DFT results

compound; system; theory; remark; quadrupole coupling C_Q of ¹⁷O [MHz]; field-gradient asymmetry η
a-InGaZnO₄ model prepared by cooling at 3 K/ps; "O atom (bonded to 2 In and 1 Zn; 2.66 Å from the defect) at interstitial H (charge -1; as H on metal; nearest metals Zn at 1.6 Å, Zn at 1.7 Å, Ga at 2.7 Å, In at 2.9 Å and In at 3.3 Å)"; r²SCAN; "such values missed their lab check; a learned potential made the glass; usually not the lowest form at this charge"; 4.74; 0.21